Computed values

Within PBE, tetragonal TaTiC2 [P4/mmm] is found to have a ΔH_f of -0.84 eV atom⁻¹.

cubic InLiCs2F6 [Fm-3m] was studied in CHGNet 0.3.0 (machine-learned potential), where its volume equals 17.4 Å3/atom.

Within PET-OMat-S (machine-learned potential), Ba2HgMgO4 [P4/mmm] is found to have a lowest zone-centre optic mode frequency (negative when imaginary) of -25.19 1/cm.

Within LDA, monoclinic PtVSSe3 [Pm] is found to have a computed VBM–CBM gap of 0.00 eV.